amorphous Zn0.29Hf0.27In0.24Ga0.2Ox
functional: r2SCAN with HSE06's shift
remark: a learned potential made the glass
refractive index at 633 nm: 2.000

amorphous indium gallium tin oxide (Ga/(In+Ga+Sn) = 0.37, Sn/(In+Ga+Sn) = 0.19)
functional: r2SCAN with HSE06's shift
remark: a learned potential made the glass
refractive index at 633 nm: 2.040

amorphous Zn0.54Ga0.4Sn0.06Ox
functional: r2SCAN with HSE06's shift
remark: a learned potential made the glass
refractive index at 633 nm: 1.970

amorphous In0.44Ge0.24Si0.19Sn0.13Ox
functional: r2SCAN with HSE06's shift
remark: a learned potential made the glass
refractive index at 633 nm: 1.911

amorphous Zn0.52Mg0.24Sn0.24Ox
functional: r2SCAN with HSE06's shift
remark: a learned potential made the glass
refractive index at 633 nm: 1.989

amorphous indium zinc oxide (Zn/(In+Zn) = 0.44)
functional: r2SCAN with HSE06's shift
remark: a learned potential made the glass
refractive index at 633 nm: 2.162

amorphous SiBH (atomic ratio Si:B:H = 11:56:33, 1.923 g/cc)
functional: r2SCAN with HSE06's shift
remark: a learned potential made the glass; this method failed a lab check: refractive index
refractive index at 633 nm: 2.929

amorphous indium zinc gallium oxide (Zn/(In+Zn+Ga) = 0.3, Ga/(In+Zn+Ga) = 0.23)
functional: r2SCAN with HSE06's shift
remark: a learned potential made the glass
refractive index at 633 nm: 2.069

amorphous silicon-boron-nitrogen (77 at.% Si, 5 at.% B and 18 at.% N, 2.387 g/cc)
functional: r2SCAN with HSE06's shift
remark: a learned potential made the glass; this method failed a lab check: refractive index
refractive index at 633 nm: 3.839

amorphous In0.71Ga0.16Mg0.13Ox
functional: r2SCAN with HSE06's shift
remark: a learned potential made the glass
refractive index at 633 nm: 2.079

amorphous SiNH (atomic ratio Si:N:H = 46:40:14, 2.864 g/cc)
functional: r2SCAN with HSE06's shift
remark: a learned potential made the glass; this method failed a lab check: refractive index
refractive index at 633 nm: 2.533

amorphous In0.66Ge0.24Sn0.1Ox
functional: r2SCAN with HSE06's shift
remark: a learned potential made the glass
refractive index at 633 nm: 2.032

amorphous gallium indium tin oxide (In/(Ga+In+Sn) = 0.27, Sn/(Ga+In+Sn) = 0.23)
functional: r2SCAN with HSE06's shift
remark: a learned potential made the glass
refractive index at 633 nm: 2.013

amorphous Ga0.79Ge0.21Ox
functional: r2SCAN with HSE06's shift
remark: a learned potential made the glass
refractive index at 633 nm: 1.850

amorphous In0.38Sn0.36Al0.18Hf0.08Ox
functional: r2SCAN with HSE06's shift
remark: a learned potential made the glass
refractive index at 633 nm: 2.027

amorphous Si67La33 oxide
functional: r2SCAN with HSE06's shift
remark: a learned potential made the glass
refractive index at 633 nm: 1.702